Simulation summary

1. Sr3SnSe4 (space group P4/mmm), holes: r²SCAN + spin-orbit coupling (remark: The undoped crystal's own electrons and holes change the coefficient by 10 μV/K or more up to 10¹⁸ per cm³ at 900 K, and the second set's often at heavier doping and lower temperature too. Those values hang on the gap, and on giving electrons and holes the same relaxation time. r2SCAN usually makes a gap too narrow. HSE06 gives these bands a gap of 0.96 eV) Seebeck coefficient at 300 K and a carrier concentration of 1e+18 cm⁻³ 410 uV/K, Seebeck coefficient at 300 K and a carrier concentration of 1e+19 cm⁻³ 214 uV/K, Seebeck coefficient at 300 K and a carrier concentration of 1e+20 cm⁻³ 49 uV/K